one H2 molecule on free-standing graphene with a six-atom hole (one ring), at the equilibrium physisorption geometry by rev-vdW-DF2 on r2SCAN+rVV10 geometries (remark: the molecule can also react with the sheet) => size of the largest atomic moment that opposes the main one (in its PAW sphere) 0.51 μB, size of the largest atomic moment (in its PAW sphere) 0.51 μB